AlSb in F-43m, interstitial Mg / r2SCAN+rVV10 with HSE06 band edges (remark: a lower state may be missing; a further charge may be stable) / highest thermodynamically stable charge state 2 e
wurtzite-structure Al0.83Sc0.17N with 12.5% of its cation sites occupied by Y, zero stress, single Al34Sc8Y6N48 SQS, homogeneous polarization switching via the nonpolar h-BN-like phase / DFT-r2SCAN (remark: the same calculation in r2SCAN+rVV10 missed its lab check; real films switch at far lower fields) / intrinsic E_c from the steepest slope of the path (forward) 18.8 MV/cm / intrinsic E_c from the steepest slope of the path (backward) 20.6 MV/cm
α-Si3N4, point defect Mn_{i} / DD-RSH-CAM (remark: a lower state may be missing; less sure for a partly filled d or f shell; a charge may not be stable; this method missed its lab check) / (1-/2-) double acceptor level above the valence band 6.67 eV / (1-/2-) double acceptor level below the conduction band 0.58 eV / (2-/3-) triple acceptor level above the valence band 6.74 eV / (2-/3-) triple acceptor level below the conduction band 0.51 eV / (3-/4-) transition level above the valence band 6.78 eV / (3-/4-) transition level below the conduction band 0.47 eV
bare RuAl(110), surface Ru atom (bonded to 6 Al and 4 Ru, and to S and O of the adsorbate; 0.1 Å above the adsorbate-free surface's top heavy atom) beside reacted SOCl2 (split into OS (on Al and Ru) and 2 × Cl (on Al and Ru)), coverage 1.00 per nm² / r2SCAN ΔSCF on r2SCAN+rVV10 geometries (remark: its lab check passed, but had no case like this; other products may be lower) / Ru 3d5/2 binding energy shift relative to the substrate peak 0.39 eV / initial-state Ru 3d5/2 chemical shift referenced to the substrate signal 0.41 eV / final-state relaxation term in BE(Ru 3d5/2) − BE(substrate Ru 3d5/2) -0.02 eV
MoSi2 in I4/mmm, F on Si's site / PBEsol + defect scattering theory (remark: not checked against measurements; only the initial slope, as a whole at.% may add far less; may not be converged with the cell's size) / average residual resistivity per at.% over crystal directions, dilute limit 205 μΩ cm per at.%
bare TiN(100), reaction Mo(MeCp)(CO)2(NO) → O* + C8H7MoNO2* (Mo(MeCp)(CO)2(NO) = dicarbonyl(methylcyclopentadienyl)(nitrosyl)molybdenum) at a full inhibitor layer of butanethiol (bound by BuSH → C4H9S* + ½ H2; 5.6 per nm²), less one molecule per cell,, 1.78 nm² cell, gas at 10 Pa / transition-state theory on r2SCAN+rVV10 (remark: not checked against measurements; an unconfirmed saddle; the reference layer relaxed to a lower form; with estimated vibrations) / k_B T² d ln k/dT for the reaction from the adsorbed state at 250 °C 1.78 eV / log₁₀ of the Arrhenius prefactor for the surface reaction starting from the adsorbed state, in s⁻¹, at 250 °C 10.5 / decadic logarithm of the rate coefficient in s⁻¹ for reaction out of the adsorbed state at 250 °C -6.7 / log k_b (base 10, backward reaction, s⁻¹) at 250 °C -0.2 / log10 of the forward rate per site in s⁻¹ at 250 °C, ignoring the reverse reaction -15.9
Σ41 (443)[1-10] symmetric tilt grain boundary in fcc Ir / PBEsol with spin–orbit coupling + Landauer transport (remark: the same calculation in r2SCAN missed its lab check; a lower structure may exist) / resistance-area product 0.560 fΩ m² / mean reflection coefficient for electrons 50.6 % / area-normalized Landauer conductance 0.9039 ×10¹⁵ S/m²
SiF2 on an initially clean TiO2(101) surface, anatase polymorph, coverage 0.86 × 10¹⁴ cm⁻², molecular state / r2SCAN+rVV10 (remark: not checked against measurements; the gap nearly closes, so it's sensitive to the cell and method) / adsorption energy, defined as E(adsorbate/surface) − E(surface) − E(free adsorbate) -3.53 eV
an extra Mo atom in amorphous TiO2, charge +3, Fermi level at mid-gap, mean over cells' lowest sites / DFT-r2SCAN (remark: not checked against measurements; a learned potential made the glass) / dissolution energy relative to bulk Mo -2.97 eV / solution energy relative to a free Mo atom -8.58 eV
C in #227, ordered N-for-C substitution (1 per 16 C sites), charge-neutral C15N cell with R3m symmetry, sheared on the (111) plane in the [11-2] direction, remaining stresses relaxed to zero / DFT-PBEsol (remark: not checked against measurements; may be of another magnetic state; the pure host may fail in another way; the cell distorts with no load, and only one orientation of that was followed; earlier instabilities weren't tested) / Δτ_ideal/τ_ideal(pure host) -70.2 %
α-cristobalite SiO2(101) with 4.9 single silanols per nm², C atom (in C5H14InO; bonded to H, O and 2 C) of reacted InMe2(OiPr) (turned into C5H14InO (with H from the slab, on O)), coverage 0.61 per nm² / HSE06 ΔSCF on r2SCAN+rVV10 geometries (remark: not checked against measurements; other products may be lower) / core-level C 1s binding-energy shift (relative to C bonded to H, O and 2 C in gaseous InMe2(OiPr)) 1.44 eV
the gas-phase dissociative ionization e⁻ + HfF4(PH3) → HfF4 + PH3⁺ + 2 e⁻ / ωB97M-V//ωB97X-D3(BJ) (remark: not checked against measurements) / thermochemical onset at 0 K 10.23 eV
AlN, point defect N_{Al}, charge -2, spin 1, about Cs symmetry, nucleus: Al with 4 N at 1.88 to 1.90 Å, 5.41 Å from the atom with the most spin, mean of 2 alike / DFT-HSE06 (remark: the sign means little, as η is near 1) / aluminum-27 nuclear quadrupole coupling eQV_zz/h -2.55 MHz / electric field gradient asymmetry parameter 0.97
the reaction Cu(CH3)* + H* → Cu* + CH4* on Al-terminated θ-CuAl2(001) / harmonic transition-state theory on rev-vdW-DF2 (remark: this method missed its lab check on barriers; the surface itself rearranges; the saddle is only one stage's, and another may be higher; DFT didn't follow the whole path) / lg(k_rev/s⁻¹) at 300 °C, site-normalised, unit coverages 2.7
rs-AlN with 16.7 cation% Ca and 8.33 cation% V, unstressed, disorder represented by a single Al36Ca8V4N48 quasirandom cell / HSE06 on r2SCAN+rVV10 geometries (remark: the same calculation in r2SCAN+rVV10 missed its lab check) / total energy relative to the wurtzite structure 300.4 meV per formula unit
Fe + Tc system (two neutral atoms in free space), lowest of the calculated electronic states / scalar-relativistic r2SCAN / energy separation of the two lowest-lying electronic configurations found at an internuclear distance of 0.45 Å 0.33 eV / energy separation of the two lowest-lying electronic configurations found at an internuclear distance of 0.5 Å 0.25 eV / energy separation of the two lowest-lying electronic configurations found at an internuclear distance of 0.6 Å 0.14 eV / energy separation of the two lowest-lying electronic configurations found at an internuclear distance of 0.7 Å 0.02 eV / energy separation of the two lowest-lying electronic configurations found at an internuclear distance of 0.8 Å 0.18 eV / energy separation of the two lowest-lying electronic configurations found at an internuclear distance of 0.9 Å 0.15 eV
amorphous Nb2O5 network, one Ar atom / transition-state theory on r2SCAN on r2SCAN+rVV10 geometries (remark: not checked against measurements; a learned potential made the glass; uncertain by an order of magnitude or more; a real film may be far more permeable; in some cells the top is approximate, as no saddle converged) / median log10 gas permeability over 5 cells (mol·m⁻¹·s⁻¹·Pa⁻¹, dilute limit, 25 °C) -58.3 / median log10 gas permeability over 5 cells (mol·m⁻¹·s⁻¹·Pa⁻¹, dilute limit, 200 °C) -42.0 / median log10 gas permeability over 5 cells (mol·m⁻¹·s⁻¹·Pa⁻¹, dilute limit, 400 °C) -33.8
D022 TaPd3 / r2SCAN with spin–orbit coupling (remark: not checked against measurements) / electron-phonon coupling strength λ 0.184 / electron–phonon transport coupling parameter λ_tr for current along a 0.190 / λ_tr,c 0.186 / Allen-Dynes logarithmic average phonon frequency 15.3 meV
surface-bound CO2 on silicon-terminated Mo5Si3(110) / RPBE//rev-vdW-DF2 (remark: the same calculation in rev-vdW-DF2 missed its lab check) / energy of adsorption (negative = exothermic) 0.21 eV / formation energy referenced to gas-phase H2O, CH4 and H2 2.23 eV
Si vacancy near the interface of SiO2 on the polar faces of 4H-SiC (model 4), site bound to 4 C in 4H-SiC, 3.8 Å from interface 2, where its (000-1) carbon face meets SiO2 / TASK (remark: one site in one model; the defect moves or rebonds away from this site; the same calculation in HSE06 missed its lab check) / effective correlation energy U (negative for negative-U behavior), charge state +1 0.92 eV / effective correlation energy U (negative for negative-U behavior), charge state 0 -0.98 eV / effective correlation energy U (negative for negative-U behavior), charge state -1 1.01 eV
the gas-phase oxidative addition Rh(acac) + N2H4 → Rh(acac)(NH2)2, acac: acetylacetonate / ωB97M-V//ωB97X-D3(BJ) (remark: this method missed its lab check on activation energies; a ground state's spin is unsure) / enthalpy of activation at 298 K (triplet pathway, from separated reactants) 20.1 kJ/mol
Si-terminated NiSi2(111) surface with one Si atom at 3.0 Å depth replaced by Cu / rev-vdW-DF2 / perpendicular height of copper measured from the outermost atoms of the clean surface -3.05 Å / off-site relaxation distance of copper 0.01 Å / distance from the copper atom to its nearest nickel neighbor 2.46 Å / distance from the copper atom to its nearest silicon neighbor 2.63 Å / Bader net atomic charge Q(Cu) 0.06 e / greatest distance moved by a host atom 0.16 Å
InAs, point defect N_{As}, N_defect = 1E+20 cm-3, zero defect charge / HSE06 (partly with r2SCAN force constants) + T-matrix and Boltzmann transport (remark: the same calculation in r2SCAN missed its lab check) / κ_lat at room temperature with boundary scattering (L = 20 nm) 2.98 W/m·K / κ_lat at room temperature with boundary scattering (L = 100 nm) 6.47 W/m·K / κ_lat at room temperature with boundary scattering (L = 1000 nm) 13.5 W/m·K
Mo(110) with an adlayer of P atoms, supercell area of 1.12 nm² / RPBE//rev-vdW-DF2 (remark: at best metastable in rev-vdW-DF2) / average formation energy per adsorbed species at 16.9 per square nanometre, relative to PH3 and H2 in the gas phase -0.62 eV